DFT results

Formula  Symmetry  Method  Remark  Highest-frequency Γ mode without LO–TO splitting [cm^-1]
ReMoS3Te  P3m1  r2SCAN+D3(BJ)  without LO-TO splitting  461